Relaxed structures from a DFT study of interstitial H near the interface of Al2O3 on Ge(001)

They can include metastable forms and reference structures, such as a clean host or a free molecule. Learned potentials proposed many of the starting structures, and made any amorphous part.

A periodic cell (Al52Ge96H4O90), relaxed in r2SCAN:
242
Lattice="11.3521 0 0 0 11.3521 0 0.9681 0.4424 29.8057" pbc="T T T"
O 8.53 8.746 0.074
Ge 5.035 10.573 0.424
Ge 2.069 1.954 0.515
Ge 4.405 4.23 0.479
Ge 7.484 1.425 0.685
Ge 10.608 4.884 0.739
Ge 1.088 6.546 0.816
Ge 7.473 7.444 0.835
Ge 9.885 9.709 0.876
Ge 3.37 0.323 1.888
Ge 5.988 2.941 1.917
Ge 0.316 3.038 1.916
Ge 3.096 5.748 1.953
Ge 5.851 8.806 1.98
Ge 8.866 5.861 2.107
Ge 0.254 8.48 2.074
Ge 8.789 0.073 2.185
Ge 1.776 10.13 3.218
Ge 4.49 7.261 3.332
Ge 10.304 1.561 3.384
Ge 7.358 4.415 3.37
Ge 4.653 1.6 3.499
Ge 1.782 4.312 3.461
Ge 7.357 10.009 3.541
Ge 10.208 7.238 3.627
Ge 0.388 0.148 4.775
Ge 8.826 2.984 4.779
Ge 5.959 5.865 4.781
Ge 3.111 8.693 4.758
Ge 6.006 0.139 4.909
Ge 3.186 2.957 4.905
Ge 0.342 5.755 4.871
Ge 8.796 8.66 4.976
Ge 1.734 7.252 6.231
Ge 4.546 10.061 6.244
Ge 1.759 1.533 6.287
Ge 7.447 1.573 6.268
Ge 4.587 4.439 6.256
Ge 10.243 4.368 6.255
Ge 7.37 7.211 6.307
Ge 10.285 10.118 6.25
Ge 3.174 0.121 7.692
Ge 8.872 0.168 7.688
Ge 0.31 2.966 7.677
Ge 6.012 3.004 7.66
Ge 3.16 5.846 7.668
Ge 8.84 5.798 7.675
Ge 0.318 8.658 7.655
Ge 5.963 8.665 7.687
Ge 4.599 1.569 9.091
Ge 10.266 1.574 9.126
Ge 1.733 4.41 9.091
Ge 7.435 4.391 9.091
Ge 10.257 7.237 9.091
Ge 4.558 7.255 9.104
Ge 1.738 10.065 9.075
Ge 7.422 10.087 9.088
Ge 6.036 0.178 10.527
Ge 3.138 2.957 10.507
Ge 8.833 2.981 10.53
Ge 6.019 5.833 10.459
Ge 11.686 5.84 10.537
Ge 3.127 8.667 10.505
Ge 8.839 8.654 10.508
Ge 0.358 11.495 10.492
Ge 4.58 4.428 11.833
Ge 10.288 4.364 11.935
Ge 7.411 7.225 11.916
Ge 4.586 10.068 11.874
Ge 10.278 10.117 11.889
Ge 1.739 1.508 11.989
Ge 7.463 1.573 12.002
Ge 1.759 7.265 11.983
Ge 5.953 3.052 13.293
Ge 8.83 5.772 13.313
Ge 3.318 5.906 13.311
Ge 5.919 8.614 13.285
Ge 11.625 2.894 13.405
Ge 11.652 8.739 13.368
Ge 3.194 11.405 13.408
Ge 8.986 11.537 13.398
Ge 1.86 4.375 14.559
Ge 7.374 10.114 14.555
Ge 4.655 1.52 14.727
Ge 10.171 7.309 14.687
Ge 7.354 4.433 14.783
Ge 4.292 7.597 14.858
Ge 1.564 10.24 14.944
Ge 10.081 1.774 15.059
Ge 11.708 5.806 15.774
Ge 6.466 0.512 15.949
Ge 6.095 6.232 15.91
Ge 8.534 8.599 16.022
Ge 3.1 2.857 16.069
Ge 7.836 2.568 16.372
Ge 11.84 0.594 16.488
O 7.432 7.264 16.664
H 10.971 5.043 16.903
O 1.428 6.893 16.873
Ge 1.938 8.75 16.996
O 1.737 1.963 17.051
H 5.985 11.491 17.34
O 6.308 3.144 17.395
O 9.098 9.485 17.404
O 3.54 3.58 17.648
O 3.536 9.049 17.568
O 5.731 5.874 17.681
O 8.654 2.349 18.045
O 11.7 11.062 17.995
O 6.464 9.153 18.203
Al 5.207 4.267 18.377
Al 6.585 7.323 18.504
Al 1.817 3.117 18.556
Al 0.866 6.654 18.561
O 1.102 8.458 18.713
Al 4.786 9.169 18.721
O 1.594 5.037 18.851
Al 7.001 2.425 18.983
O 11.384 3.009 18.994
Al 8.274 9.361 18.972
O 5.73 1.299 19.259
Al 11.541 9.928 19.335
O 10.712 6.195 19.388
O 8.109 7.562 19.389
Al 9.819 2.205 19.512
O 5.068 7.667 19.593
O 6.58 3.978 19.73
O 4.329 4.794 19.834
O 10.031 9.152 19.854
O 4.446 10.39 19.953
O 7.674 10.649 20.049
Al 11.194 4.524 20.059
O 2.474 2.988 20.214
Al 5.998 11.308 20.235
O 8.086 1.876 20.34
Al 2.671 4.901 20.33
Al 9.714 7.429 20.343
O 10.248 0.64 20.515
O 9.743 3.719 20.684
O 1.325 10.657 20.653
O 2.851 6.623 20.983
Al 5.591 4.424 21.137
Al 3.077 10.472 21.097
O 1.043 4.916 21.326
Al 4.478 7.482 21.253
Al 8.512 11.647 21.355
Al 8.38 3.107 21.607
Al 11.594 0.426 21.651
O 5.586 6.117 21.737
O 11.157 7.37 21.719
O 8.743 6.963 21.828
Al 2.707 2.381 21.87
O 3.425 0.639 22.023
Al 1.362 6.566 21.953
O 3.48 8.973 22.002
O 6.265 11.536 22.006
O 4.537 3.292 22.061
O 6.234 8.511 22.116
O 0.946 1.88 22.309
O 7.237 4.206 22.337
Al 7.029 6.967 22.297
O 8.817 1.656 22.565
O 8.493 10.323 22.68
Al 4.895 0.594 23.069
Al 10.015 7.091 23.059
Al 6.754 9.854 23.126
O 11.266 10.869 23.148
O 2.554 3.234 23.495
O 1.749 6.654 23.595
Al 4.275 3.451 23.818
Al 3.842 9.053 23.762
O 5.096 10.365 23.858
O 7.379 6.427 23.959
Al 9.752 10.236 23.981
Al 0.879 2.679 24.052
Al 7.098 4.57 24.103
O 10.383 5.771 24.22
O 9.992 8.441 24.177
O 4.817 1.822 24.316
Al 8.856 1.82 24.284
O 10.285 2.881 24.421
O 4.433 7.584 24.378
O 5.291 4.759 24.525
O 7.366 2.748 24.57
O 2.575 10.002 24.636
Al 1.038 10.9 24.563
Al 12.129 5.906 24.732
O 7.131 9.108 24.844
O 9.017 11.556 24.996
O 1.307 1.221 25.051
O 0.86 4.222 25.185
Al 9.931 4.386 25.392
Al 4.896 6.331 25.44
Al 7.638 7.454 25.381
O 11.2 10.056 25.579
O 8.152 4.7 25.669
Al 10.713 8.245 25.945
Al 5.169 1.459 26.06
O 12.014 6.97 26.137
O 6.573 11.718 26.182
Al 7.3 3.23 26.334
Al 6.419 9.961 26.287
O 9.043 7.627 26.414
Al 3.236 10.132 26.366
O 3.716 0.564 26.451
O 6.336 6.87 26.472
O 2.762 3.085 26.653
O 3.762 5.866 26.714
Al 8.389 11.666 26.742
Al 2.121 1.429 26.766
O 5.652 2.97 26.819
O 8.508 2.135 26.914
Al 0.906 3.826 26.964
O 10.444 4.043 27.048
O 2.751 8.493 26.959
O 4.872 9.584 26.951
O 1.688 10.958 27.221
Al 2.141 6.821 27.274
O 7.916 9.948 27.331
Al 11.262 10.561 27.445
O 11.932 2.154 27.489
Al 3.462 4.337 27.614
O 9.98 11.731 27.579
O 10.716 8.893 27.657
Al 10.136 2.264 27.771
O 1.771 5.077 27.864
Al 8.986 8.655 27.96
Al 6.402 6.811 28.283
Al 3.883 8.6 28.431
O 6.247 5.173 28.866
O 8.008 7.444 28.905
H 5.556 10.523 28.88
O 2.614 1.354 28.977
O 2.556 7.313 28.972
Al 2.136 11.032 28.995
O 5.254 7.782 29.064
H 10.989 5.059 29.173
O 11.772 10.787 29.301
O 9.614 2.597 29.432
O 3.961 3.767 29.357
O 3.301 9.912 29.443
O 7.332 0.746 29.655

A periodic cell (Al104Ge192H9O180, charge +1), relaxed in HSE06:
485
Lattice="11.3521 11.3521 0 -11.3521 11.3521 0 0.9681 0.4424 29.8057" pbc="T T T"
O -2.819 8.739 0.077
O 8.534 8.737 0.073
Ge -6.342 10.558 0.434
Ge 5.009 10.557 0.433
Ge -9.295 13.307 0.521
Ge 2.055 13.307 0.522
Ge -6.968 15.587 0.478
Ge 4.384 15.588 0.484
Ge -0.755 4.879 0.743
Ge -3.89 12.779 0.675
Ge 7.462 12.778 0.67
Ge -0.756 16.232 0.744
Ge 1.076 6.553 0.81
Ge -3.883 7.449 0.821
Ge 1.075 17.908 0.811
Ge -3.884 18.8 0.819
Ge -1.476 9.708 0.864
Ge -1.475 21.059 0.859
Ge 0.309 3.044 1.933
Ge -8.013 11.652 1.896
Ge 3.339 11.652 1.896
Ge -5.381 14.296 1.917
Ge 5.973 14.295 1.918
Ge 0.306 14.396 1.933
Ge 3.078 5.754 1.956
Ge -5.511 8.802 1.987
Ge 5.841 8.802 1.985
Ge 3.076 17.108 1.959
Ge -2.505 5.854 2.103
Ge 0.248 8.485 2.073
Ge -2.506 17.207 2.103
Ge 0.247 19.839 2.073
Ge -2.573 11.43 2.174
Ge 8.78 11.43 2.169
Ge -9.597 10.127 3.228
Ge 1.755 10.127 3.228
Ge -6.882 7.267 3.336
Ge 4.47 7.265 3.333
Ge -1.065 1.559 3.383
Ge -4.018 4.415 3.367
Ge -1.065 12.911 3.386
Ge -4.019 15.767 3.367
Ge 1.764 4.325 3.469
Ge -4.012 10.023 3.537
Ge 7.34 10.023 3.534
Ge -6.726 12.954 3.49
Ge 4.627 12.953 3.489
Ge 1.762 15.677 3.47
Ge -1.166 7.243 3.617
Ge -1.168 18.596 3.616
Ge -2.55 2.985 4.778
Ge -5.414 5.864 4.785
Ge 5.937 5.864 4.784
Ge -8.267 8.694 4.772
Ge 3.086 8.691 4.77
Ge -10.989 11.495 4.785
Ge 0.363 11.494 4.785
Ge -2.552 14.337 4.779
Ge 0.315 5.763 4.873
Ge -5.371 11.501 4.909
Ge 5.981 11.499 4.907
Ge -8.187 14.312 4.907
Ge 3.164 14.311 4.906
Ge 0.312 17.115 4.872
Ge -2.58 8.666 4.971
Ge -2.582 20.018 4.97
Ge 1.7 7.254 6.241
Ge -6.83 10.07 6.244
Ge 4.522 10.067 6.241
Ge 1.698 18.606 6.239
Ge -1.135 4.372 6.251
Ge -4.004 7.216 6.303
Ge -1.097 10.115 6.256
Ge -9.614 12.887 6.286
Ge -3.932 12.929 6.272
Ge 1.737 12.886 6.286
Ge 7.421 12.928 6.269
Ge -1.138 15.724 6.252
Ge -6.788 15.789 6.258
Ge 4.564 15.788 6.256
Ge -4.006 18.568 6.302
Ge -1.098 21.467 6.254
Ge 0.284 2.969 7.675
Ge -2.542 5.795 7.679
Ge 3.135 5.843 7.671
Ge -5.414 8.669 7.684
Ge 0.278 8.657 7.676
Ge 5.936 8.668 7.685
Ge -8.207 11.471 7.702
Ge -2.511 11.52 7.695
Ge 3.145 11.467 7.7
Ge 8.841 11.518 7.694
Ge 0.283 14.321 7.673
Ge -5.372 14.355 7.676
Ge 5.982 14.353 7.673
Ge -2.546 17.148 7.68
Ge 3.133 17.195 7.667
Ge 0.278 20.01 7.675
Ge -1.11 1.576 9.121
Ge -3.941 4.386 9.102
Ge 1.708 4.41 9.087
Ge -1.14 7.23 9.111
Ge -6.82 7.255 9.095
Ge 4.534 7.254 9.101
Ge -3.964 10.086 9.09
Ge 1.702 10.065 9.086
Ge 7.387 10.085 9.089
Ge -6.787 12.917 9.105
Ge -1.113 12.93 9.124
Ge 4.567 12.912 9.099
Ge -3.944 15.741 9.105
Ge 1.706 15.762 9.082
Ge -1.144 18.585 9.108
Ge 1.704 21.417 9.084
Ge 3.097 2.957 10.52
Ge 0.304 5.824 10.545
Ge 5.987 5.837 10.472
Ge -2.568 8.655 10.532
Ge 3.095 8.651 10.507
Ge 8.784 8.657 10.534
Ge -5.343 11.524 10.544
Ge 0.321 11.504 10.5
Ge 6.012 11.525 10.544
Ge 11.675 11.503 10.498
Ge -2.544 14.329 10.545
Ge 3.098 14.303 10.508
Ge 8.809 14.324 10.541
Ge 0.303 17.18 10.536
Ge 5.984 17.187 10.46
Ge 3.098 20.004 10.505
Ge 4.563 4.413 11.836
Ge 4.565 15.755 11.817
Ge -1.091 4.355 11.948
Ge -4.01 7.224 11.949
Ge -6.839 10.089 11.872
Ge -1.125 10.125 11.88
Ge 4.51 10.092 11.869
Ge 10.229 10.125 11.879
Ge -1.092 15.719 11.946
Ge 1.692 1.531 11.998
Ge 7.352 7.223 11.96
Ge 1.7 7.279 11.987
Ge -3.915 12.919 12.017
Ge 1.689 12.89 11.996
Ge 7.442 12.917 12.019
Ge 1.698 18.63 11.977
Ge -2.532 5.784 13.31
Ge 3.18 5.795 13.288
Ge -5.49 8.671 13.308
Ge 5.869 8.685 13.304
Ge -5.411 14.408 13.314
Ge 5.943 14.409 13.307
Ge 3.178 17.132 13.256
Ge -2.507 17.152 13.332
Ge 0.267 8.782 13.359
Ge -8.21 11.44 13.394
Ge 3.145 11.449 13.389
Ge -2.404 11.514 13.421
Ge 8.954 11.513 13.425
Ge 0.273 20.138 13.351
Ge 0.207 2.872 13.458
Ge 0.211 14.242 13.453
Ge -4.009 10.103 14.604
Ge 7.346 10.104 14.607
Ge 1.799 15.681 14.648
Ge 1.803 4.307 14.652
Ge -1.197 7.33 14.668
Ge -6.704 12.86 14.72
Ge 4.654 12.864 14.715
Ge -1.161 18.696 14.692
Ge 4.521 7.213 14.784
Ge -3.875 15.677 14.773
Ge 7.467 15.678 14.779
Ge 4.477 18.557 14.756
Ge 1.65 10.172 14.917
Ge 1.654 21.508 14.915
Ge -1.234 13.004 15.125
Ge 10.129 12.983 15.15
Ge 0.373 5.884 15.788
Ge 0.415 17.264 15.831
Ge -5.089 6.053 15.994
Ge 6.31 6.052 16.017
Ge -2.82 8.583 16.045
Ge 8.543 8.595 16.047
Ge -4.914 11.855 15.982
Ge 6.442 11.855 15.979
Ge 2.767 8.34 16.142
Ge -8.242 14.146 16.124
Ge 3.106 14.154 16.102
Ge 2.79 19.716 16.16
Ge -3.434 13.832 16.392
Ge 7.927 13.826 16.389
Ge 0.569 11.827 16.544
Ge 0.583 0.431 16.569
O -3.905 7.246 16.683
O -3.815 18.559 16.691
O 1.453 7.069 16.796
O 1.509 18.422 16.828
H -0.321 5.249 17.02
H -0.307 16.584 17.011
O 1.772 1.907 17.102
O 1.773 13.257 17.083
O -2.253 9.466 17.41
O 9.076 9.547 17.383
H -5.433 11.487 17.358
H 5.913 11.495 17.352
O -4.96 14.505 17.388
O 6.384 14.49 17.381
O -7.752 9.128 17.467
O 3.588 3.546 17.66
O 5.795 5.863 17.734
O 3.277 8.944 17.713
O 3.581 14.887 17.651
O 5.778 17.186 17.72
O 6.282 9.101 17.984
O 0.342 11.022 18.062
O -2.644 13.67 18.059
O 8.703 13.67 18.066
O 0.381 22.327 18.078
O -4.871 9.141 18.221
Al -6.09 15.586 18.41
Al 5.247 15.564 18.403
Al 0.899 6.669 18.506
Al 6.598 7.405 18.517
Al 1.84 3.126 18.579
Al -4.771 7.326 18.552
H 2.025 8.658 18.604
Al 1.849 14.49 18.573
Al 1 18.097 18.585
Al 4.711 9.13 18.693
Al -6.569 9.173 18.699
O 1.681 5.088 18.786
O 1.681 16.426 18.808
O 0.054 3.054 18.998
Al -3.057 9.344 18.988
Al 8.51 9.397 19.032
Al 7.041 13.745 18.978
Al -4.297 13.754 18.986
O 0.064 14.392 18.977
O 1.18 8.376 19.061
O -5.554 12.608 19.21
O 5.782 12.596 19.194
O 1.3 19.654 19.2
O -0.616 6.202 19.343
O -0.601 17.551 19.326
O -3.231 7.548 19.403
Al 0.202 9.927 19.418
O -3.214 19.008 19.377
Al 0.413 21.123 19.383
Al -1.482 13.559 19.531
Al 9.852 13.557 19.546
O -6.303 7.669 19.575
O 5.09 7.691 19.627
O -4.758 15.284 19.744
O 6.589 15.277 19.739
O 4.366 4.788 19.835
O -1.312 9.132 19.85
O 4.361 16.122 19.829
O -6.887 10.389 19.936
O 4.421 10.384 19.908
O -1.219 20.502 19.85
O 7.702 10.623 20.017
Al -0.144 15.916 20.02
Al -0.169 4.549 20.057
O -3.644 10.639 20.057
O 2.494 3.019 20.226
Al -5.322 11.286 20.225
Al 6.014 11.26 20.188
O 2.493 14.353 20.227
Al 2.705 4.933 20.314
Al -1.611 7.414 20.347
O -3.225 13.221 20.348
O 8.094 13.219 20.349
Al 2.705 16.267 20.332
Al -1.547 18.768 20.34
O -1.065 11.991 20.529
O 10.251 12.037 20.56
O -1.607 3.724 20.686
O 1.346 10.675 20.695
O -1.577 15.072 20.67
O 1.377 22.048 20.697
O 2.919 6.612 21.037
Al -8.239 10.473 21.102
Al 3.1 10.486 21.112
Al -5.735 15.766 21.147
Al 5.613 15.77 21.141
O 2.946 17.913 21.085
O 1.062 4.954 21.269
Al 4.533 7.494 21.299
O 1.058 16.302 21.274
Al 4.513 18.835 21.265
Al -2.82 11.647 21.364
Al 8.511 11.657 21.36
Al -2.933 14.459 21.608
Al 8.38 14.455 21.61
O 5.631 6.104 21.731
O -0.188 7.359 21.706
Al 0.267 11.799 21.68
Al 11.617 11.784 21.651
O 5.644 17.472 21.697
O -0.2 18.699 21.723
O -2.582 6.957 21.832
O -2.588 18.312 21.8
Al 2.733 2.386 21.873
Al 1.388 6.585 21.934
Al 2.73 13.749 21.88
Al 1.387 17.943 21.927
O -7.833 8.979 22.006
O 3.507 8.995 22.014
O -5.064 11.528 21.994
O 6.267 11.503 21.958
O -7.885 12.003 22.012
O 3.452 12.006 22.015
O -5.097 8.503 22.112
O 6.231 8.484 22.125
O -6.785 14.636 22.066
O 4.558 14.642 22.067
O 0.976 1.883 22.315
Al -4.291 6.965 22.294
Al 7.065 6.953 22.287
O 0.973 13.248 22.328
O -4.079 15.558 22.329
O 7.247 15.564 22.332
O -2.501 13.009 22.567
O 8.792 13.011 22.576
O -2.843 10.322 22.682
O 8.491 10.318 22.666
Al 4.924 11.95 23.048
Al -1.31 7.09 23.06
Al -4.582 9.849 23.121
Al 6.76 9.839 23.117
O 11.276 10.874 23.148
Al -6.429 11.949 23.06
Al -1.334 18.431 23.058
O -0.066 10.88 23.164
O 2.579 3.24 23.495
O 2.579 14.593 23.506
O 1.719 6.667 23.585
O 1.706 18.036 23.584
Al -7.49 9.057 23.763
Al 3.859 9.066 23.773
O 5.12 10.373 23.85
Al -7.053 14.796 23.816
Al 4.3 14.797 23.82
O -6.232 10.368 23.853
O -3.943 17.777 23.949
Al 0.901 2.677 24.048
O -3.965 6.427 23.957
Al -1.581 10.236 23.977
Al 9.762 10.233 23.957
Al 0.902 14.041 24.064
Al -4.238 15.922 24.093
Al 7.105 15.927 24.097
O -0.966 5.771 24.224
O -1.335 8.443 24.172
O -0.976 17.121 24.23
O -1.359 19.792 24.167
O -6.52 13.168 24.315
Al -2.475 13.175 24.287
O 4.835 13.164 24.308
Al 8.865 13.176 24.292
O -1.054 2.88 24.41
O 4.429 7.583 24.376
O -1.049 14.236 24.424
O 4.435 18.937 24.386
O -3.973 14.099 24.544
O 7.369 14.108 24.547
O -6.046 16.113 24.521
O 5.3 16.114 24.529
O -8.758 10.011 24.635
O 2.594 10.017 24.645
Al 1.052 10.909 24.58
Al 1.049 22.251 24.559
Al 0.775 5.908 24.731
Al 0.769 17.267 24.727
O -4.216 9.101 24.839
O 7.13 9.097 24.834
O 1.319 1.22 25.046
O 9.029 11.544 24.974
O -2.32 11.552 24.985
O 1.321 12.582 25.059
O 0.869 4.222 25.178
O 0.87 15.584 25.185
Al -1.416 4.378 25.381
Al 4.895 6.329 25.436
Al -3.718 7.449 25.379
Al 7.64 7.449 25.374
Al -1.42 15.735 25.389
Al 4.893 17.682 25.444
O -0.141 10.056 25.582
O -0.137 21.401 25.572
O -3.193 4.694 25.658
O -3.198 16.043 25.66
Al -0.636 8.244 25.939
Al -0.64 19.597 25.932
O 0.669 6.976 26.134
Al -6.176 12.802 26.057
Al 5.181 12.801 26.054
O 0.663 18.33 26.135
O -4.769 11.713 26.17
O 6.585 11.71 26.164
Al -4.933 9.96 26.272
Al 6.42 9.957 26.27
Al -4.045 14.566 26.303
Al 7.31 14.571 26.305
O -2.309 7.626 26.404
Al -8.111 10.141 26.364
Al 3.242 10.146 26.374
O -2.31 18.974 26.404
O -5.019 6.87 26.474
O 6.334 6.87 26.465
O -7.635 11.926 26.462
O 3.719 11.931 26.467
O 2.754 3.091 26.671
O 3.759 5.869 26.714
Al -2.953 11.657 26.717
Al 8.401 11.651 26.707
O 2.753 14.45 26.681
O 3.756 17.225 26.722
Al -9.236 12.786 26.756
Al 2.12 12.793 26.773
O 8.534 13.474 26.845
O -5.678 14.304 26.809
O 5.681 14.298 26.813
O -6.478 9.596 26.944
O 4.875 9.595 26.942
O -2.825 13.478 26.866
Al 0.903 3.827 26.955
O -0.906 4.043 27.037
O 2.754 8.504 26.965
Al 0.899 15.186 26.962
O -0.91 15.398 27.045
O 2.752 19.857 26.964
O -9.667 10.966 27.215
O 1.686 10.967 27.22
Al 2.14 6.832 27.269
O -3.438 9.948 27.318
O 7.915 9.945 27.313
Al 2.135 18.189 27.27
Al -0.095 10.561 27.437
Al -0.093 21.91 27.427
O 0.573 2.155 27.474
O 0.573 13.513 27.485
Al 3.436 4.352 27.623
O -0.648 8.895 27.648
O -1.375 11.728 27.576
O 9.978 11.725 27.567
Al 3.429 15.713 27.633
O -0.649 20.247 27.642
Al 10.133 13.61 27.745
Al -1.221 13.615 27.755
O 1.758 5.088 27.861
Al -2.376 8.653 27.939
Al 8.978 8.65 27.937
O 1.752 16.447 27.868
Al -4.967 6.822 28.283
Al 6.387 6.82 28.276
Al 3.875 8.608 28.431
Al 3.874 19.965 28.43
O -3.358 7.459 28.902
H -5.807 10.507 28.886
H 5.544 10.506 28.885
O -5.13 16.544 28.878
O 6.221 16.547 28.885
O -3.358 18.808 28.899
O 2.548 7.318 28.972
Al -9.227 11.037 28.983
Al 2.126 11.036 28.989
O -8.775 12.713 28.998
O 2.581 12.712 28.997
O 2.544 18.675 28.973
O -6.108 7.797 29.063
O 5.247 7.793 29.058
H -0.371 5.031 29.179
H -0.376 16.385 29.181
O 0.414 10.775 29.295
O 0.413 22.126 29.289
O 3.945 3.767 29.369
O -8.059 9.926 29.441
O 3.294 9.922 29.44
O -1.784 13.945 29.403
O 9.561 13.943 29.39
O 3.943 15.123 29.374
O -4.064 12.102 29.694
O 7.286 12.102 29.692
